Computed values

1. La3AgGeS7 in #173, (11-20) surface, terminated by La over S: r2SCAN occupied surface-state level above the bulk VBM 0.67 eV, surface LUMO depth below the bulk conduction band minimum 0.57 eV, tensile surface stress τ averaged over in-plane directions 0.4 N/m
2. K2PO3F in #62, (101) surface, terminated by 2 O over K: r2SCAN surface formation energy 0.40 J/m2
3. RbNaS in P4/nmm, (001) surface, ending in Rb over S, from the bulk band edges: r2SCAN+rVV10 electron affinity 0.07 eV
4. LaY5Sb6 in #12, (131) surface, terminated by LaY5Sb6 over LaY5Sb6: r2SCAN+rVV10 tensile surface stress τ averaged over in-plane directions 1.1 N/m
5. BN in #216, B-site vacancy (V_{B}): HSE06 (remark: shallow levels aren't counted) maximum stable defect charge q 1 e
6. MnAl2Se2S2 in #5, (010) surface, terminated by half a plane of Al over 2 S, from the bulk band edges: r2SCAN electron affinity 4.74 eV
7. LiSr2Si3 in #70, (010) surface, terminated by Li (out of LiSi2) over Si, 2 Si (out of LiSi2), 4 Sr, LiSi2, Si, Si, LiSi2 and 4 Sr: r2SCAN tensile surface stress τ averaged over in-plane directions 0.4 N/m
8. δ-GeS2 in #142, (110) surface, terminated by half a plane of S over GeS, from the bulk band edges: HSE06 electron affinity 3.87 eV